crystal; space group; method; ωp [eV]; vF,rms [×10⁵ m/s]; electrical resistivity times electron MFP [×10⁻¹⁶ Ω m²]; minimum plasma frequency [eV]; maximum Drude plasma frequency [eV]; resistivity–mean free path product along the best axis [×10⁻¹⁶ Ω m²]
SrGaF₆; R-3m, rhombohedral; DFT-r2SCAN; 1.13; 1.02; 45.3; 0.32; 1.37; 31.4
Ti2NiIrCu2Ga2; P-4m2; DFT-r2SCAN; 3.25; 2.98; 14.4; 3.13; 3.47; 13.1